Computed values

HSE06 run on FrK2TaO4 (No. 121) finished: formation energy per atom = -2.27 eV/atom
r2SCAN run on Ga3AlN3As (P3m1) finished: formation energy per atom = -0.41 eV/atom
WC run on FeSc3N (No. 221) (remark: doubtful: it includes the strain energy of another functional's geometry) finished: formation energy per atom = -0.80 eV/atom
optB88-vdW run on Hf3Se2Te4 (No. 164) finished: formation energy per atom = -1.13 eV/atom
PET-OMAD-S+D3(BJ) (machine-learned potential) run on Br2ICl (No. 12) finished: formation energy per atom = -0.44 eV/atom
PBEsol run on TiNi2Pb (No. 225) finished: formation energy per atom = -0.17 eV/atom
PBEsol run on Sc6Al2BO (Fm-3m) finished: formation energy per atom = -0.98 eV/atom
PBEsol run on NaAsSe2 (No. 166) finished: formation energy per atom = -0.52 eV/atom
r2SCAN run on AuPdSb (No. 198) finished: formation energy per atom = -0.18 eV/atom
AM05 run on NaSbSe3 (No. 12) (remark: doubtful: it includes the strain energy of another functional's geometry) finished: formation energy per atom = -0.35 eV/atom
LDA run on RbAlPH (P63mc) finished: formation energy per atom = -0.54 eV/atom
r2SCAN run on Zn6Te5O (No. 157) finished: formation energy per atom = -0.64 eV/atom
revTPSS run on NiAu3 (No. 194) finished: formation energy per atom = 0.10 eV/atom
SOGGA run on Be2SrAs2 (No. 164) finished: formation energy per atom = -0.55 eV/atom
PBEsol run on Ag5Sn (No. 155) finished: formation energy per atom = -0.04 eV/atom
vdW-DF-C09 run on Na3AlP2 (Ibam) finished: formation energy per atom = -0.53 eV/atom
PET-OMat-S (machine-learned potential) run on FeZn3Te4 (No. 111) finished: formation energy per atom = -0.28 eV/atom
r2SCAN run on CaYAgZn (No. 216) finished: formation energy per atom = -0.30 eV/atom
optB88-vdW run on Y3PdAl3Si2 (No. 189) finished: formation energy per atom = -0.82 eV/atom
PBEsol run on BaOs2O6 (No. 162) finished: formation energy per atom = -1.54 eV/atom
PBEsol run on Ge5S2SeTe2 (No. 12) finished: formation energy per atom = -0.16 eV/atom
HSE06 run on HfMoN2 (No. 58) (remark: doubtful: it includes the strain energy of another functional's geometry) finished: formation energy per atom = -0.90 eV/atom
PET-OMat-S (machine-learned potential) run on LaYAuPd (No. 216) finished: formation energy per atom = -0.79 eV/atom
PBEsol run on TeSe2 (P41212) finished: formation energy per atom = 0.10 eV/atom
r2SCAN+SOC run on Zr2PdSb3 (P-4m2) finished: formation energy per atom = -0.67 eV/atom
rSCAN run on WV2SiC4 (No. 156) (remark: doubtful: it includes the strain energy of another functional's geometry) finished: formation energy per atom = 0.07 eV/atom
r2SCAN+D3(BJ) run on Zn4S2SeTe (Pm) (remark: doubtful: it includes the strain energy of another functional's geometry) finished: formation energy per atom = -0.81 eV/atom
r2SCAN+D3(BJ)-ATM run on Zn2PS4 (No. 121) finished: formation energy per atom = -0.50 eV/atom
PET-MAD-S 1.6 (machine-learned potential) run on Pt7Sn (No. 225) finished: formation energy per atom = -0.20 eV/atom
r2SCAN+D3(BJ) run on AlSbSiSe (No. 156) finished: formation energy per atom = -0.33 eV/atom
MS-PBEl run on Ir3Si2 (P-3m1) finished: formation energy per atom = -0.58 eV/atom
r2SCAN+rVV10 run on Zr6Cr3CuIr2 (No. 65) finished: formation energy per atom = -0.28 eV/atom